Calculated properties

r2SCAN+rVV10 predicts that a 2-atom Sb cluster on bare Ge(100), with buckled dimers (p(2×2)) (unreacted with the surface) (remark: this method missed its lab check) has an energy of the non-flat (heaped or upright) geometry referenced to the flat-lying geometry of 2.76 eV.

PBEsol predicts that a 6-atom Nb cluster on monolayer 1T-HfS2 (unreacted with the surface) (remark: the same calculation in r2SCAN+rVV10 missed its lab check; rests on an intact structure that is metastable against reacting with the surface) has an energy of the non-flat (heaped or upright) geometry referenced to the flat-lying geometry of -0.67 eV.

r2SCAN+rVV10 predicts that a 2-atom Au cluster on TiN(111), with a full layer of F in the places of the next N (unreacted with the surface) (remark: this method missed its lab check; an idealized termination) has an energy of the non-flat (heaped or upright) geometry referenced to the flat-lying geometry of -0.10 eV.

r2SCAN+rVV10 gives adsorbed Mn cluster of size n = 6 on Ir(111) (not reacted with the substrate) (remark: this method missed its lab check; the heaped form may be barely stable, or a saddle) an energy of the non-flat (heaped or upright) geometry referenced to the flat-lying geometry of 1.56 eV.

r2SCAN+rVV10 predicts that Fe_5 on clean TiC(100) (not reacted with the substrate) (remark: this method missed its lab check; its magnetic state differs between methods) has an energy of the non-flat (heaped or upright) geometry referenced to the flat-lying geometry of -0.29 eV.

HSE06+D3(BJ)//r2SCAN+rVV10 gives ruthenium cluster (n = 4) on a monolayer MoTe2 support (not reacted with the substrate) (remark: the same calculation in r2SCAN+rVV10 missed its lab check; rests on an intact structure that is metastable against reacting with the surface; the flat form isn't level) an energy of the non-flat (heaped or upright) geometry referenced to the flat-lying geometry of 0.50 eV.

RPBE predicts that adsorbed Zn cluster of size n = 2 on Co(0001) (not reacted with the substrate) (remark: the same calculation in r2SCAN+rVV10 missed its lab check) has an energy of the non-flat (heaped or upright) geometry referenced to the flat-lying geometry of 0.64 eV.

r2SCAN+rVV10 gives adsorbed Nb cluster of size n = 4 on Rh(111) (not reacted with the substrate) (remark: this method missed its lab check; the slab's magnetism may be an artefact) an energy of the non-flat (heaped or upright) geometry referenced to the flat-lying geometry of 1.45 eV.